{"formula": "pristine W(110)", "case": "H2O adsorbed on a full inhibitor layer of acetylacetone (enol) (bound by Hacac → C5H7O2* + ½ H2; 2.7 per nm²), 1.48 nm² supercell, gas pressure 10 Pa", "xc": "transition-state theory on r²SCAN+rVV10", "remark": "this method missed its lab check on layers' densities and losses", "log10 of the equilibrium fractional coverage by the intact molecule, ignoring reactions (250 °C)": -9.0}
{"formula": "hydrogenated amorphous silicon carbonitride (SiCN:H) with 39% H (modelled as Si36N22C28H54)", "case": "reaction Si-N + H2 → Si-H + H-N of one molecule with one Si-N bond, at one 1.77 Å bond picked for a low product, with the attacked Si bonded to 1 H, 1 N and 2 C, and the leaving N to 1 H and 2 Si at angles of 114° and 121° to the bond", "xc": "PBE0-D3(BJ) on r²SCAN+rVV10 geometries", "remark": "barely checked against measurements; the glass is a bond-switching model; probably about 0.2 eV too low, to judge by coupled cluster on molecules", "transition-state energy (relative to the free gas and the empty glass) [eV]": 2.09, "activation barrier (from the molecule's lowest state beside the bond) [eV]": 2.21}
{"formula": "WO₃(001) (monoclinic, clean surface)", "case": "ordered monolayer of the alcohol C4H10O (R-OH → RO* + H*, R = butyl, H* on a surface anion), areal density 1.84 nm⁻², 1-molecule supercell", "xc": "r²SCAN+rVV10 on rev-vdW-DF2 geometries", "remark": "not checked against measurements; protons moved, so the layer isn't quite the equation's product", "reaction energy per molecule (from the uncoated surface and the gas, negative if favourable) [eV]": -1.56}
{"formula": "gas-phase TS for protolytic formation of BCl(CH₃)₂ from B(CH₃)₃ and HCl with release of CH₄", "case": "along the singlet reaction coordinate", "xc": "ωB97X-D3(BJ)", "B-C distance (breaking bond) [Å]": 1.73, "B-C Mayer bond order (breaking bond)": 0.81, "H-Cl distance (breaking bond) [Å]": 1.54, "H-Cl Mayer bond order (breaking bond)": 0.48, "B-Cl distance (forming bond) [Å]": 2.23, "B-Cl Mayer bond order (forming bond)": 0.56}
{"formula": "intermediate in the formation of Ti(NH₂NH)I₃ and HI from TiI₄ and N₂H₄ by vapor-phase protonolysis", "case": "multiplicity = 1, with the newly formed Ti-N bond, the pre-existing H-N bond and no other reacting bond", "xc": "ωB97X-D3(BJ)", "entropy at 298 K and 1 bar relative to the separated reactants [J/(mol K)]": -156.6, "I-H distance (additional bond between the two reactants) [Å]": 2.33, "I-H Mayer bond order (additional bond between the two reactants)": 0.28, "total Hirshfeld charge on the first reactant's atoms [e]": -0.39}
{"formula": "pristine Cu(111)", "case": "reaction C6H13S* + H2 → HexSH + H* at a full inhibitor layer of hexanethiol (bound by HexSH → C6H13S* + ½ H2; 6.1 per nm²), 1.48 nm² supercell", "xc": "rev-vdW-DF2//r²SCAN+rVV10", "remark": "r2SCAN+rVV10 missed its lab check on layers' densities and losses", "reaction energy (from the separated reactants to the adsorbed products) [eV]": 0.46, "reaction energy (from the separated reactants to the separated products) [eV]": 1.64, "desorption energy of the gaseous product [eV]": 1.17}
{"formula": "gaseous MoCl5(SMe)", "case": "name: pentachloro(methanethiolato)molybdenum", "xc": "binary-encounter-Bethe (BEB) theory on Hartree-Fock orbitals with an ωB97M-V threshold", "remark": "not checked against measurements; its ionization threshold is unsure; Hartree-Fock's electronic state may differ from DFT's; spin-contaminated", "electron-impact ionization rate coefficient (Maxwellian electrons, kT = 2 eV) [m³/s]": 4.9e-16, "electron-impact ionization rate coefficient (Maxwellian electrons, kT = 3 eV) [m³/s]": 4.4e-15, "electron-impact ionization rate coefficient (Maxwellian electrons, kT = 5 eV) [m³/s]": 3.1e-14, "electron-impact ionization rate coefficient (Maxwellian electrons, kT = 10 eV) [m³/s]": 1.7e-13}
{"formula": "H_i in a-InGaZnO₄", "case": "168-atom supercell, sample 4, E_F at the CBM, referenced to ½H₂", "xc": "HISS", "remark": "a learned potential made the glass; the activation energy is too high, to judge by measurements", "lowest formation energy plus long-range migration barrier (charge +1) [eV]": 0.80}
{"formula": "the reaction CH3C(CH2)CH2* + O* → tmm* + OH* on Mo(111)", "case": "tmm: trimethylenemethane", "xc": "harmonic transition-state theory on optB88-vdW//rev-vdW-DF2", "remark": "the same calculation in rev-vdW-DF2 missed its lab check on barriers", "log10 of the forward rate constant in s⁻¹ (200 °C, per site at unit coverages)": 4.6, "log10 of the forward rate constant in s⁻¹ (300 °C, per site at unit coverages)": 6.0, "log10 of the forward rate constant in s⁻¹ (400 °C, per site at unit coverages)": 7.0, "log10 of the backward rate constant in s⁻¹ (300 °C, per site at unit coverages)": 7.3}
{"formula": "a-InGaZnO (In:Ga:Zn = 1:1:4)", "case": "O atom (of a hydroxyl; neighbours Ga at 1.90 Å (which has 4 O), Zn at 2.04 Å (4 O); H at 0.981 Å; 0.98 Å from the defect) at interstitial H (charge +1; as a hydroxyl; nearest metals Ga at 2.4 Å, Zn at 2.6 Å, In at 2.6 Å, Ga at 3.1 Å and Ga at 3.5 Å), spectrum broadened by 1 eV, photon energies calibrated using the experimental ZnO peak", "xc": "r²SCAN with half a core hole", "remark": "such values missed their lab check; a learned potential made the glass", "onset of the O K-edge absorption (where the cross-section reaches 0.25 Mb) [eV]": 534.08, "centroid of the O K-edge absorption (over 528 to 548 eV) [eV]": 540.06, "peak energy of the O K-edge absorption (1st of 2 peaks) [eV]": 538.8, "peak energy of the O K-edge absorption (2nd of 2 peaks) [eV]": 546.4}
{"formula": "free pair of neutral oxygen and iridium atoms", "case": "pair energy minus the sum of the isolated-atom energies, lowest state found", "xc": "scalar-relativistic MP2", "remark": "not checked against measurements", "interaction energy (0.5 Å apart) [eV]": 915.0, "interaction energy (0.6 Å apart) [eV]": 495.8, "interaction energy (0.7 Å apart) [eV]": 270.9}
{"formula": "gaseous IrF2(OH)⁺", "case": "doublet, cation of: difluoro(hydroxo)iridium", "xc": "ωB97X-D3(BJ)", "zero-point energy [eV]": 0.518, "lowest harmonic wavenumber [cm-1]": 172, "highest harmonic wavenumber [cm-1]": 3602}
{"formula": "a-InZnO (In:Zn = 1:5)", "case": "Zn atom (bonded to 4 O; to 5 O without the defect; 2.62 Å from the defect) at interstitial H (charge -1; as H on metal; nearest metals Zn at 1.7 Å, Zn at 1.9 Å, In at 2.5 Å, Zn at 2.6 Å and Zn at 2.7 Å)", "xc": "HSE06 on r²SCAN geometries", "remark": "such values missed their lab check; a learned potential made the glass; usually not the lowest form at this charge", "quadrupole coupling C_Q of ⁶⁷Zn [MHz]": -11.7}
{"formula": "α-cristobalite SiO2(101) with 4.9 single silanols per nm²", "case": "etch step (*O)3SiH + HF(g) + H2O(g) → (*O)3SiF + H2(g) + H2O(g) (HF replacing H, with H2O as the proton's relay), 1.63 nm² cell", "xc": "HSE06-D3(BJ)//r²SCAN+rVV10 with a CCSD(T) cluster correction", "remark": "r2SCAN+rVV10 missed its lab check on barriers", "activation barrier (from the adsorbed state) [eV]": 1.57, "transition-state energy (relative to the separated reactants) [eV]": 0.37, "reverse barrier (from the adsorbed products) [eV]": 2.52}
{"formula": "Si₀.₅Ge₀.₅(100)-(2×1) precovered with 1 ML Cl (one per dimer atom), after adsorptive uptake of 6.5 O/nm²", "case": "removal of one surface atom as GeCl(g), 1.23 nm² surface cell", "xc": "RPBE//r²SCAN+rVV10", "remark": "not checked against measurements; a rebuilt layer, which a real surface needn't reach; an upper bound; one random arrangement of the alloy", "removal energy (at the easiest site found, with any ligands taken from the surface) [eV]": 1.40}
{"formula": "HfO₂", "sg": "Pca2₁", "case": "interstitial nitrogen atom, each chemical potential set to the energy per atom of the pure element", "xc": "HSE", "remark": "a lower state may be missing; not checked against measurements", "formation energy with Fermi level at valence band top (charge -1) [eV]": 7.55, "formation energy with Fermi level at valence band top (charge -3) [eV]": 14.64}
{"formula": "the Σ11 (113)[1-10] symmetric tilt grain boundary in fcc Ag", "xc": "PBEsol + Landauer transport", "remark": "the same calculation in r2SCAN missed its lab check", "specific resistance [fΩ m²]": 0.0685, "mean electron reflection probability [%]": 5.62, "Landauer conductance per area [×10¹⁵ S/m²]": 0.8206}
{"formula": "diamond cubic Si", "case": "interstitial tantalum diffusion, path: the lowest for long-range travel, charge +1", "xc": "HSE", "remark": "the same calculation in r2SCAN missed its lab check", "lowest principal value of the saddle's elastic dipole less the ground state's orientation average (positive if it expands the crystal) [eV]": 1.5, "middle principal value of the saddle's elastic dipole less the ground state's orientation average (positive if it expands the crystal) [eV]": 6.1, "highest principal value of the saddle's elastic dipole less the ground state's orientation average (positive if it expands the crystal) [eV]": 15.6}
{"formula": "vapor-phase conversion of WCl₅ to W(N(CH₃)₂)Cl₄ by protonolysis with HN(CH₃)₂ (byproduct HCl)", "xc": "transition-state theory with Eckart tunneling on ωB97M-V//ωB97X-D3(BJ)", "remark": "this method missed its lab check on rates; strong spin-orbit coupling is left out", "log10 of the reaction probability per collision (100 °C, high-pressure limit)": -7.6, "log10 of the reaction probability per collision (200 °C, high-pressure limit)": -7.1, "log10 of the reaction probability per collision (300 °C, high-pressure limit)": -6.7, "log10 of the reaction probability per collision (400 °C, high-pressure limit)": -6.4}
{"formula": "gas-phase dissociative electron attachment e⁻ + SnCl3(OPh) → SnCl2(OPh)⁻ + Cl", "xc": "ωB97M-V//ωB97X-D3(BJ)", "remark": "not checked against measurements", "thermochemical threshold energy at 0 K [eV]": -0.55}
{"formula": "manganese interstitial in amorphous SiO₂", "case": "q = 0, ensemble mean over amorphous models, lowest-energy site in each", "xc": "r²SCAN", "remark": "this method missed its lab check; a learned potential made the glass", "distance from Mn to its nearest atom [Å]": 1.88}
{"formula": "HfRuGe", "sg": "P6̄2m", "case": "r2SCAN-relaxed structure", "xc": "HSE06 + Boltzmann transport with a constant mean free path", "remark": "the same calculation in r2SCAN missed its lab check; so anisotropic that a polycrystal's value can lie far from the mean", "apparent carrier density from the size of the mean Hall coefficient at 295 K [×10²² cm⁻³]": 0.747}
{"formula": "free pair of neutral magnesium and antimony atoms", "case": "pair energy minus the sum of the isolated-atom energies, lowest state found", "xc": "scalar-relativistic PBE0", "remark": "not checked against measurements", "interaction energy (0.2 Å apart) [eV]": 10858.6, "interaction energy (0.25 Å apart) [eV]": 6689.8, "interaction energy (0.3 Å apart) [eV]": 4443.6, "interaction energy (0.35 Å apart) [eV]": 3100.5, "interaction energy (0.45 Å apart) [eV]": 1584.3, "interaction energy (0.5 Å apart) [eV]": 1167.7}
{"formula": "beta-Si₃N₄", "sg": "P6₃/m", "case": "nitrogen-on-silicon antisite, charge -2, spin 1/2, about C1 symmetry, nucleus: Si with 4 N at 1.72 to 1.77 Å, 2.8 Å from the atom with the most spin", "xc": "PBEsol on HSE06 geometries", "remark": "the isotropic part lacks core polarization", "isotropic ²⁹Si hyperfine coupling a [MHz]": -9.37, "axial ²⁹Si hyperfine coupling b (A∥ = a + 2b) [MHz]": -2.61}
{"formula": "bare cubic TaN(100), distorted", "case": "surface N atom (bonded to 4 Ta, and to B of the adsorbate; 0.2 Å above the adsorbate-free surface's top heavy atom) beside reacted B2H6 (rearranged), coverage 0.65 per nm²", "xc": "PBEsol ΔSCF on r²SCAN+rVV10 geometries", "remark": "its lab check passed, but had no case like this; the thin slab distorts; the surface is metastable, as it has a lower form; the slab is probably too thin, so it may be 0.4 eV off; other products may be lower", "core-level N 1s binding energy (from the Fermi level, calibrated to one measured line) [eV]": 398.44, "core-level N 1s binding-energy shift (relative to the substrate's own line) [eV]": -0.19}
{"formula": "polar orthorhombic (Pca21) HfO₂ with Ce on 6.25% of the cation sites", "case": "(001) film, -1% biaxial strain, Hf₃₀Ce₂O₆₄ SQS cell, homogeneous polarization switching with polar and spacer layers interchanged", "xc": "r²SCAN+rVV10", "volume per cation site (at the transition state) [Å³]": 33.16, "calculated band gap (at the transition state) [eV]": 2.71}
{"formula": "H2S adsorbed on bare GaSb(110)", "case": "coverage 0.63 per nm², intact", "xc": "r²SCAN+rVV10", "net Bader charge on the adsorbate [e]": 0.03, "vacuum level shift on adsorption [eV]": -0.14}
{"formula": "the reaction CH3NHC* → CH3NC* + H* on Co(0001)", "xc": "RPBE//rev-vdW-DF2", "remark": "not checked against measurements", "reaction energy (each species adsorbed separately) [eV]": 0.09}
{"formula": "B(OH)₂-OSi(OH)₃ + HF reaction in water (B–O cleavage, borosilicate glass cluster model)", "case": "plus 3 explicit H2O, etchant conc. 1 M, proceeding associatively", "xc": "DLPNO-CCSD(T)/CBS//B3LYP-D4 plus ωB97M-V/SMD solvation", "remark": "this method missed its lab check; in ωB97M-V/SMD it lies below a neighboring minimum, so is no barrier from that side", "Gibbs energy of the second transition state relative to the separated reactants (H transfer, 25 °C) [kJ/mol]": 36.7}
{"formula": "bare TiN(100)", "case": "reaction [C2H3O2]* + MoCp2H2 → H* + [C2H3O2]MoH(C5H5)2* (MoCp2H2 = bis(cyclopentadienyl)dihydridomolybdenum) at a full inhibitor layer of acetic acid (bound by AcOH → C2H3O2* + ½ H2; 5.6 per nm²), less one molecule per cell,, 1.78 nm² cell, gas at 10 Pa", "xc": "transition-state theory on rev-vdW-DF2//r²SCAN+rVV10", "remark": "not checked against measurements; a spectator ligand has slipped on or left its metal; from a constrained structure, not a true saddle; the constraint may raise the top; with estimated vibrations", "log10 of the reverse rate constant in s⁻¹ (250 °C)": 3.6}
{"formula": "the first transition state in the aqueous cleavage of the Sn-O bond of Sn(OH)3-OSn(OH)3 (a cluster model of SnO2) by HF2⁻ with NH4⁺", "case": "3 further explicit waters, etchant at 1 mol/L, its parts already together, a path on which the metal first binds the new group; at this point: Sn-F forms and H transfer", "xc": "B3LYP-D4/C-PCM", "Sn-O distance (bond to the leaving group) [Å]": 2.157, "magnitude of the imaginary frequency [cm-1]": 45, "Sn-F distance (forming bond) [Å]": 3.075, "angle between the forming bond and the bond to the leaving group [degrees]": 81}
{"formula": "diamond-cubic Ge", "sg": "Fd-3m", "case": "W migration by the interstitial mechanism, path: the lowest for long-range travel, charge 0", "xc": "GGA-PBEsol", "remark": "a change of spin could lower the barrier; a rival form or path lies close; the same calculation in r2SCAN missed its lab check", "lowest principal value of the saddle's elastic dipole less the ground state's orientation average (positive if it expands the crystal) [eV]": 4.5, "middle principal value of the saddle's elastic dipole less the ground state's orientation average (positive if it expands the crystal) [eV]": 5.1, "highest principal value of the saddle's elastic dipole less the ground state's orientation average (positive if it expands the crystal) [eV]": 14.3}